Calculations on Ti4CrMoCo2 in Pmma ((2+2) SL) with DFT-PBEsol yield a mean distance from Mo to its 8 nearest neighbours of 2.631 Å.